Within r²SCAN with HSE06 band edges, an aluminum substitutional on tin in BeSnP2 in I-42d is found to have a charge-state transition level (0/1-) referenced to the VBM of 0.04 eV and a charge-state transition level (0/1-) under the CBM of 1.60 eV.
A lithium substitutional on cadmium in Cd3Se2S in Cc (position 4a, x/a = 0, y/b = 0.08, z/c = 0) was studied in DD-RSH-CAM (remark: further charges may be stable), where its charge-state transition level (1+/1-) referenced to the VBM equals 0.39 eV and its charge-state transition level (1+/1-) under the CBM equals 1.81 eV.
The (001) facet of Y5Zn4Al in P4/mmm (top layer Zn, then Y, Zn, Y, Zn, Y and Al and, on the other side, top layer Y, then Zn, Y and Al) was studied in r²SCAN, where its average surface formation energy equals 1.39 J m⁻² and its directionally averaged mean tensile surface stress f equals 1.1 N/m.
Within r²SCAN with HSE06 band edges, Eu on Li's site in Li2MgBr4 in Cmmm (in the growth that favours it most) is found to have a defect formation enthalpy with the Fermi energy at midgap of -0.10 eV.
Within HSE, an iron substitutional on magnesium in Mg2CdO3 in P-3m1 is found to have a charge-state transition level (2+/1+) referenced to the VBM of 0.17 eV, a charge-state transition level (2+/1+) under the CBM of 3.48 eV, a charge-state transition level (1+/0) referenced to the VBM of 2.69 eV and a charge-state transition level (1+/0) under the CBM of 0.95 eV.
Within r²SCAN, the (110) facet of CaZnO2 in Pna21 (top layer Ca, then O and Zn, from the bulk band edges) is found to have an IP of 4.77 eV.
Within HSE, the (101) facet of chiolite Na5Al3F14 (top layer F, then F, F, Na, NaAl, Na, F, F, F, F, F and F, from the bulk band edges) is found to have an IP of 10.51 eV.
Within r²SCAN, the (110) facet of Mn3PdN antiperovskite (top layer a half layer of Mn, then MnPdN) is found to have a workfunction of 4.16 eV.
Antisite arsenic on the aluminum sublattice in CuAu-ordered Ga0.5Al0.5As in P-4m2 (at the defect's most favorable μ limit) was studied in r²SCAN with HSE06 band edges, where its formation energy in the +2 charge state with the Fermi level at the valence band maximum equals 0.06 eV, its formation energy in the +1 charge state with the Fermi level at the valence band maximum equals 0.56 eV, its formation energy in the 0 charge state with the Fermi level at the valence band maximum equals 1.52 eV, its formation energy in the -1 charge state with the Fermi level at the valence band maximum equals 3.51 eV and its formation energy in the -2 charge state with the Fermi level at the valence band maximum equals 5.58 eV.
Within r²SCAN, the (0001) facet of NpGa2 in P6/mmm (top layer Np, then 2 Ga and, on the other side, top layer 2 Ga, then Np) is found to have an average surface formation energy of 1.63 J m⁻² and a directionally averaged mean tensile surface stress f of -0.8 N/m.
Within PBE0, a germanium substitutional on yttrium paired with an oxygen-site vacancy in cubic Y2O3 in Ia-3 is found to have a complex binding energy (Ge(Y)^• + V(O)^•• → (Ge(Y)–V(O))^•••, positive = bound) of 0.62 eV, a complex binding energy (Ge(Y)^• + V(O)^× → (Ge(Y)–V(O))^•, positive = bound) of 2.41 eV and a complex binding energy (Ge(Y)′ + V(O)^× → (Ge(Y)–V(O))′, positive = bound) of 1.07 eV.
Within r²SCAN with HSE06 band edges, a chromium substitutional on tin in Ca2Al2Sn2O9 in Pbcn is found to have an E_ZPL (hole capture, initial charge -1) of 2.92 eV, a Franck–Condon relaxation energy on hole trapping by the -1 charge state of 1.01 eV, an average phonon energy for hole capture in charge state -1 of 72 meV, a Huang–Rhys factor S (lower bound, hole capture, q = -1) of 14.1, a classical activation barrier to radiationless hole capture at a centre of charge -1 of 0.91 eV and a vertical emission energy for radiative hole capture by the -1 state of 1.91 eV.
Interstitial H in alpha-quartz SiO2 in P3221 was studied in r²SCAN with HSE06 band edges, where its emission FWHM at 300 K for hole capture in charge state -1 equals 1.08 eV.
The (101) surface of Zr4CoP in P4/mcc (ending in 2 Zr over CoP) was studied in r²SCAN, where its outward relaxation of surface Zr atoms relative to the slab center equals -0.15 Å.
An isolated Bi impurity in Sc4SeS2 in R-3m was studied in r²SCAN (remark: it replaces Se; with a chemical potential of -3.82 eV for the replaced atom), where its solution energy referenced to the solute's elemental chemical potential equals -1.03 eV.
A native oxygen interstitial in GeTa2O6 in Cc (at the defect's most favorable μ limit) was studied in r²SCAN with HSE06 band edges, where its defect formation enthalpy with the Fermi energy at midgap equals 1.82 eV.
Within r²SCAN+U, a random solid solution of Ca0.75Y0.25TiO3 in Pnma is found to have an atomic volume of 11.3 Å^3/atom.
The (110) surface of MoZn7 in Fm-3m (ending in half a plane of Zn over MoZn3) was studied in r²SCAN, where its workfunction equals 4.27 eV.
Mg on La's site in BaLa2PtO5 in P4/mbm was studied in HSE (remark: further charges may be stable), where its charge-state transition level (0/1-) referenced to the VBM equals 0.39 eV and its charge-state transition level (0/1-) under the CBM equals 3.28 eV.
The (100) facet of Cu2ZnO4 in Fd-3m (top layer a half layer of Zn, then 2 O) was studied in r²SCAN, where its workfunction equals 5.85 eV.
The (100) facet of CsVO2(SeO3) in P21 (top layer Cs, then O, O, a half layer of O, V and Se, from the bulk band edges) was studied in HSE, where its IP equals 7.55 eV.
Within r²SCAN with HSE06 band edges, Sm on Ag's site in AgCuS in Pnma (in the growth that favours it most) (remark: further charges may be stable) is found to have a formation energy in the +2 charge state with the Fermi level at the valence band maximum of 1.91 eV, a formation energy in the +1 charge state with the Fermi level at the valence band maximum of 2.63 eV and a formation energy in the 0 charge state with the Fermi level at the valence band maximum of 3.59 eV.
The (10-10) facet of HP-Bi2O3 (top layer O, then O and BiO) was studied in r²SCAN, where its surface energy equals 0.48 J m⁻².
Within r²SCAN+rVV10, the (110) surface of TlSnPS4 in Pna21 (ending in Tl over S, from the bulk band edges) is found to have a CBM depth below vacuum of 3.37 eV.
Within r²SCAN with HSE06 band edges, interstitial H in Cu2HgSnSe3S in Cm (in the growth that favours it most) is found to have a defect formation enthalpy with the Fermi energy at midgap of 1.07 eV.
Within r²SCAN, the (110) facet of CeAu4Si2 in Cmmm (top layer a half layer of Ce, then Au) is found to have a workfunction of 3.33 eV.
The (100) surface of BaScO3 in Pm-3m (ending in ScO2 over BaO) was studied in r²SCAN, where its workfunction equals 6.05 eV.
A random alloy of MoC0.5P0.5 in P-6m2 was studied in r²SCAN, where its mean separation between nearest-neighbor molybdenum and carbon atoms equals 2.28 Å and its mean separation between nearest-neighbor molybdenum and phosphorus atoms equals 2.39 Å.
The (103) facet of AgBS2 in I-42d (top layer Ag, then S, from the bulk band edges) was studied in r²SCAN, where its IP equals 5.65 eV.
Within r²SCAN+rVV10 with HSE06 band edges, a sulfur substitutional on selenium in LaSe2 in P21/c (Wyckoff position 4e (0.13, 0.74, 0.13), at the chemical potential limit most favorable to the defect) is found to have a defect formation enthalpy with the Fermi energy at midgap of 0.06 eV.
Within r²SCAN+rVV10 with HSE06 band edges, O on Sb's site in CdAl4Sb4S in R3m (site 3a at 0 0 0.95, in the growth that favours it most) is found to have a defect formation enthalpy with the Fermi energy at midgap of 3.09 eV.
Within r²SCAN+rVV10, the (110) facet of Ba6Bi3O in Cmc21 (top layer Ba, then Bi and Ba) is found to have a directionally averaged tensile surface stress of 0.4 N/m.